At the HSE06 level, O on As's site next to Se on As's site in zinc-blende GaAs in F-43m (charge +1, spin 1/2, about Cs symmetry, nucleus: As with 4 Ga at 2.45 to 2.46 Å, 6.22 Å from the atom with the most spin, mean of 2 alike) (remark: this charge is never the stable one; the isotropic part lacks core polarization; in a test radical the isotropic part was over 25% off the all-electron value) shows an isotropic ⁷⁵As hyperfine coupling a of 42.6 MHz and an axial ⁷⁵As hyperfine coupling b (A∥ = a + 2b) of 6.23 MHz.